r2SCAN with HSE06's shift run on glassy HfO₂-Sc₂O₃-Al₂O₃ (molar ratio 52.9:26.5:20.6) (remark: a learned potential made the glass) finished: computed Tauc gap = 5.66 eV, index of refraction (n) for 633 nm light = 1.989
r2SCAN with HSE06's shift run on glassy GeO₂-La₂O₃-TeO₂ (molar ratio 73.8:2.6:23.6) (remark: a learned potential made the glass) finished: computed Tauc gap = 4.24 eV, index of refraction (n) for 633 nm light = 1.809
r2SCAN with HSE06's shift run on glassy Al₀.₈B₀.₂O₀.₈₅N₀.₄₄ (remark: a learned potential made the glass) finished: computed Tauc gap = 5.04 eV, index of refraction (n) for 633 nm light = 1.799
r2SCAN with HSE06's shift run on amorphous Sn57Zr24In11Ga8 oxide (remark: a learned potential made the glass) finished: computed Tauc gap = 3.11 eV, index of refraction (n) for 633 nm light = 2.094
r2SCAN with HSE06's shift run on glassy S₈₄Se₁₁Sb₅ (remark: a learned potential made the glass; this method failed a lab check: Tauc gap, between like materials) finished: computed Tauc gap = 2.05 eV
r2SCAN with HSE06's shift run on glassy La₂O₃-Ga₂O₃-Nb₂O₅ (molar ratio 43:37:20) (remark: a learned potential made the glass) finished: computed Tauc gap = 4.76 eV, index of refraction (n) for 633 nm light = 2.016
r2SCAN with HSE06's shift run on amorphous Si77B23 oxide (remark: a learned potential made the glass) finished: computed Tauc gap = 8.39 eV, index of refraction (n) for 633 nm light = 1.465
r2SCAN with HSE06's shift run on amorphous Ge40Sb22Te38 (remark: a learned potential made the glass; this method failed a lab check: Tauc gap, between like materials) finished: computed Tauc gap = 0.347 eV